| formula | space group | functional | remark | calculated band gap [eV] | measured |
|---|---|---|---|---|---|
| orthorhombic InNaCs2P2 | No. 72 | HSEsol | - | 1.95 | - |
| monoclinic Sn2MgF6 | No. 14 | HSE06 hybrid DFT | - | 5.23 | - |
| tetragonal BiAuNa | No. 129 | r2SCAN meta-GGA | - | 0.00 | - |
| RuBe4Si | F-43m | HSE06 hybrid DFT | - | 0.12 | - |
| tetragonal AlAgSiTe4 | No. 82 | r2SCAN meta-GGA | - | 1.51 | - |
| monoclinic ScSb3F12 | No. 8 | HSE06 hybrid DFT | - | 6.20 | - |
| orthorhombic BeCsF3 | No. 62 | HSE06 hybrid DFT | - | 8.91 | - |
| half-Heusler SnPtTh | - | r2SCAN+rVV10 | - | 0.87 | - |
| RbCdAs | P63/mmc | HSE06 hybrid DFT | - | 0.48 | - |
| Y2InS4 | Fd-3m | r2SCAN meta-GGA | - | 0.00 | - |
| orthorhombic Ni8La2B2H | No. 35 | r2SCAN meta-GGA | - | 0.00 | - |
| cubic magnesium chloride | No. 225 | HSE06 hybrid DFT | - | 4.63 | MgCl2 (R-3m): band gap = 9.2 eV |
| orthorhombic Hf2TbNaO6 | No. 44 | r2SCAN meta-GGA | 4f levels left out | 4.93 | - |
| Li2Ho3F11 | P1 | r2SCAN meta-GGA | 4f levels left out | 7.76 | - |
| rock salt silicon carbide | No. 225 | HSE06 hybrid DFT | - | 0.00 | SiC (6H, P63mc): band gap = 3.0 eV (indirect) |
| orthorhombic ZrTeCl2 | No. 62 | HSE06 hybrid DFT | - | 1.37 | - |